Simulation summary

r2SCAN meta-GGA predicts that a C dangling bond (backed by three Si, a C adatom over a second-layer C) with added OH near the interface of SiO2 on the polar faces of 4H-SiC (0.4 Å into the a-SiO$_2$ from interface 1, (0001) Si face of 4H-SiC in contact with SiO$_2$) (remark: one site in one model; a lower structure may be missing; the defect moves or rebonds away from this site; its depth differs with its charge; the same calculation in HSE06 missed its lab check) has a transition level above valence band of 4H-SiC (+2/0) of 0.42 eV.